- V-doped Ge (Fd-3m, 3.12 at.% substitutional V, 1.4×10²¹ cm⁻³), periodic array of neutral dopants, at the undoped r2SCAN lattice, conduction band edge taken at L: DFT-r2SCAN (remark: the same calculation in HSE06 missed its lab check) spin-orbit-induced change in the Drude effective mass of the dopant-free host with the same number of holes in rigid bands 9 %
- Zn2SnO4 (P4122) with Ce on 12.5% of the Zn sites (3.1×10²¹ cm⁻³), periodic array of neutral dopants, site beside 4 O, at the undoped r2SCAN lattice: DFT-r2SCAN (remark: the same calculation in HSE06 missed its lab check) SOC-induced change in the optical effective mass (undoped host, rigid-band approximation, same electron concentration) 0.0 %